hybrid DFT (HSE06) run on ordered Ge0.125Si0.875 [Pmn21, orthorhombic], neutral Si_Ge, supercell of 32 atoms finished: calculated widest gap near the Fermi level = 1.144 eV, calculated gap between filled and empty levels = 1.144 eV
hybrid DFT (HSE06) run on MgCdZn2Te4 [Pm], neutral Zn vacancy (site 1 of 2), 32-atom cell (remark: doubtful: the moment doesn't fit the electron count, so bands are partly filled on this k-mesh) finished: calculated widest gap near the Fermi level = 1.837 eV, calculated gap between filled and empty levels = 0.000 eV, net spin moment of the cell = 1.5 μB, largest spin moment on one atom = 0.185 μB
HSE06+D3(BJ) run on AsSeS [P1, triclinic], neutral v_As (site 2 of 2), supercell of 36 atoms finished: calculated widest gap near the Fermi level = 1.312 eV, calculated gap between filled and empty levels = 0.000 eV
HSE06+D3 run on γ-indium monoselenide, Al_In (site 2 of 2), 25% Al-doped finished: calculated widest gap near the Fermi level = 1.592 eV, calculated gap between filled and empty levels = 1.592 eV [measured: undoped InSe (γ, R3m): band gap = 1.26 eV (single crystal, 300 K, direct)]
DFT (r2SCAN) run on Cu2CdSnSe3Te [Cm, monoclinic] finished: calculated widest gap near the Fermi level = 0.481 eV
BEEF-vdW run on monoclinic indium germanate finished: calculated widest gap near the Fermi level = 2.228 eV, calculated gap between filled and empty levels = 2.228 eV [measured: band gap = 4.43 eV]
hybrid DFT (HSE06) run on GaB2P3 [P3m1] finished: calculated widest gap near the Fermi level = 0.525 eV, calculated gap between filled and empty levels = 0.525 eV
HISS run on H6Cu3ZnO6Cl2 [P-3m1], Ag substituting for Cu, 1 in 6 (remark: doubtful) finished: calculated widest gap near the Fermi level = 3.110 eV
DFT-LDA run on SiSSe [C2/m, monoclinic] finished: calculated widest gap near the Fermi level = 2.088 eV, calculated gap between filled and empty levels = 2.088 eV
hybrid DFT (HSE06) run on InAl3AsSb3 [Pm], neutral As-on-Sb antisite (next to 4 Al), 32-atom cell finished: calculated widest gap near the Fermi level = 0.804 eV, calculated gap between filled and empty levels = 0.804 eV
DFT (PBEsol) run on ilmenite nickel(II) titanate [R-3, rhombohedral], Mo_Ti, substitution level 1/8 (remark: not the ground state) finished: calculated widest gap near the Fermi level = 0.351 eV, calculated gap between filled and empty levels = 0.000 eV
DD-PBE0 run on In2Al8As5Sb5 [P1] finished: calculated widest gap near the Fermi level = 0.844 eV, calculated gap between filled and empty levels = 0.844 eV
DD-RSH-CAM run on BeLa3AlS7 [P63, hexagonal], Bi_S (site 1 of 3), substitution level 1/28 finished: calculated widest gap near the Fermi level = 1.117 eV, calculated gap between filled and empty levels = 0.848 eV, net spin moment of the cell = 1 μB, largest spin moment on one atom = 0.356 μB
hybrid DFT (HSE06) run on Ba3SiO5 [I4/mcm], Y substituting for Ba (10-fold site), 1 in 12 finished: calculated widest gap near the Fermi level = 4.891 eV, calculated gap between filled and empty levels = 0.000 eV
hybrid DFT (HSE06) run on magnesium cyanamide (MgCN2) [R-3m, rhombohedral], Pt_Mg, substitution level 1/16 finished: calculated widest gap near the Fermi level = 3.132 eV, calculated gap between filled and empty levels = 3.132 eV
hybrid DFT (HSE06) run on Ag2CdSiSe3Te [Cm, monoclinic], Hg_Cd, substitution level 1/4 finished: calculated widest gap near the Fermi level = 1.077 eV, calculated gap between filled and empty levels = 1.077 eV
DFT (PBEsol) run on Zn3Mo2O9 [P21/m], In substituting for Mo (site 2 of 2), 1 in 4 finished: calculated widest gap near the Fermi level = 2.590 eV, calculated gap between filled and empty levels = 0.000 eV
r²SCAN+D3(BJ)-ATM run on InAl2BP4 [Amm2], Zn substituting for B, 1 in 4 finished: calculated widest gap near the Fermi level = 1.124 eV, calculated gap between filled and empty levels = 0.000 eV
hybrid DFT (HSE06) run on MgHg4Se5 [F222], S substituting for Se (site 1 of 3), 1 in 15 finished: calculated widest gap near the Fermi level = 0.442 eV, calculated gap between filled and empty levels = 0.442 eV
hybrid DFT (HSE06) run on Cd2ZnS2Te [P3m1, trigonal] finished: calculated widest gap near the Fermi level = 0.549 eV, calculated gap between filled and empty levels = 0.549 eV
HSEsol run on CaGe2O5 [P-1], As substituting for O (site 1 of 5), 1 in 20 finished: calculated widest gap near the Fermi level = 1.671 eV, calculated gap between filled and empty levels = 1.671 eV, net spin moment of the cell = 1 μB, largest spin moment on one atom = 0.363 μB
hybrid DFT (HSE06) run on Mg3Cd3Se2Te4 [P3m1, trigonal], Zn_Mg (site 2 of 3), substitution level 1/9 finished: calculated widest gap near the Fermi level = 1.732 eV, calculated gap between filled and empty levels = 1.732 eV
hybrid DFT (HSE06) run on RbMgBi [P4/nmm, tetragonal] finished: calculated widest gap near the Fermi level = 0.878 eV, calculated gap between filled and empty levels = 0.878 eV
hybrid DFT (HSE06) run on Li4CuBr5 [R3m, rhombohedral] finished: calculated widest gap near the Fermi level = 3.360 eV, calculated gap between filled and empty levels = 3.360 eV